Simulation summary

Calculations on Ca on Y's site next to a vacancy of O in cubic Y2O3 [Ia-3] (charge 0, spin 1/2, on the Y site with 6 O at a mean 2.28 Å, about C1 symmetry, nucleus: Y with 5 O at 2.20 to 2.31 Å, 4.24 Å from the atom with the most spin) with HSE06 (remark: the isotropic part lacks core polarization) yield an isotropic ⁸⁹Y hyperfine coupling a of -70.2 MHz and an axial ⁸⁹Y hyperfine coupling b (A∥ = a + 2b) of -4.72 MHz.